First-principles data

| Formula | Symmetry | Theory | Result |
|---|---|---|---|
| Ag2ZnSiS2Te2 | Pm | PBEsol | average volume per atom 24.1 Å³ per atom |
| rhombohedral iridium(VI) oxide | R$\bar{3}$c, no. 167 | MS0 | calculated energy gap 0.00 eV |